First-principles data

Within HSE06-D3(BJ)//r2SCAN+rVV10, the etch step (*O)3SiF + CF2(g) → (*O)2SiF-CF2-*O (CF2 inserting into the Si-O back bond) on α-cristobalite SiO2 cut along the (101) plane and hydroxylated to 4.9 Q³ Si–OH groups per nm² (1.63 nm² surface cell) (remark: not checked against measurements) is found to have a binding energy of the reactant to the surface (negative if bound) of -0.40 eV and a relative energy of the product (separated reactants = 0) of -0.79 eV.
Within rev-vdW-DF2//r2SCAN+rVV10, the reaction PH3(g) → PH2* + H* (dissociative adsorption) at two top atoms that surface each other across a trough (bare Si and bare Si) on otherwise H-saturated Si(110) (1.25 nm² surface cell) (remark: not checked against measurements) is found to have a binding energy before reaction (negative if bound) of -1.04 eV and a product energy referenced to the separated reactants of -2.48 eV.